First-principles data

When an O atom (bonded to 3 Ga; 3.17 Å from the defect) at an O vacancy holding two H (charge +2; as one H on metal and a hydroxyl; the missing O was bonded to 2 Ga and 1 Zn; nearest metals Ga at 1.9 Å, Ga at 2.2 Å, Zn at 2.6 Å, Ga at 3.0 Å and Ga at 3.6 Å) in amorphous 1:4:1 indium-gallium-zinc oxide is calculated with HSE06 on r2SCAN geometries (remark: such values missed their lab check; a learned potential made the glass), the ¹⁷O quadrupolar coupling constant C_Q is 4.84 MHz.
When an O atom (bonded to 2 In and 2 Ga; to 1 In and 2 Ga without the defect; 2.43 Å from the defect) at an O vacancy holding one H (charge +1; as H on metal; the missing O was bonded to 3 Ga; nearest metals Ga at 1.7 Å, Ga at 1.9 Å, Ga at 2.2 Å, In at 3.2 Å and Ga at 3.7 Å) in a-In-Ga-O (cation ratio In:Ga = 1:2) is calculated with LAK on r2SCAN geometries (remark: such values missed their lab check; a learned potential made the glass; includes a lasting rearrangement of the glass), the ¹⁷O quadrupolar coupling constant C_Q is -2.46 MHz.